DFT results

formula  symmetry  system  method  remark  result
ScZrN2  R-3m  partner: Cu(111)  r2SCAN+rVV10  -  DFT (r2SCAN+rVV10) work of adhesion to the copper (111) surface 1.88 J/m²; adhesion-to-cohesion ratio for contact with copper (111) at the r²SCAN-rVV10 level 0.50; excess energy per unit area of the interface with copper (111) at the r²SCAN+rVV10 level 1.77 J/m²
Pa-3 MgSe2(110)/P6_3/mmc MoTe2(0001), fit 2  -  -  r2SCAN+rVV10  -  ideal work of separation (W_sep) 0.309 J/m²; minimum interfacial distance 3.02 Å; dipole potential step across the interface 0.288 eV
P-3m1 AgScSe2(0001) on P63/mmc MoSe2(0001), fit 2  -  -  r2SCAN+rVV10  -  ideal work of separation (W_sep) 0.623 J/m²; minimum interfacial distance 2.60 Å; dipole potential step across the interface -0.290 eV
Ga(010)–single-layer HfS2 interface  -  -  r2SCAN+rVV10  -  unrelaxed interfacial cleavage energy 0.540 J/m²; vertical distance between the monolayer and the surface 2.43 Å; work function Φ of the contact 4.81 eV; ΔE_vac on adding the sheet 0.245 eV
R-3m ScAlCO(01-12)/P6_3mc ZnO(10-10)  -  -  r2SCAN+rVV10  -  ideal work of separation (W_sep) 1.70 J/m²; minimum interfacial distance 1.89 Å; dipole potential step across the interface -0.837 eV
Ga(010)/YVO4(100) interface  -  -  r2SCAN+rVV10 with HSE06 band edges  -  φ_Bn 0.335 eV
I4/mmm Ca4As2O(001)/P6_3/mmc MoTe2(0001)  -  -  r2SCAN+rVV10  -  ideal work of separation (W_sep) 0.460 J/m²; minimum interfacial distance 3.39 Å; dipole potential step across the interface -0.637 eV
NiGa deposited on ZnS(001)  -  -  r2SCAN with HSE06 band edges  this method failed a lab check: a barrier's change between two contacts on one III–V crystal; this method failed a lab check: a barrier's change between two nitrides or other such compounds on Si or Ge  φ_Bn 1.52 eV; φ_Bp 1.84 eV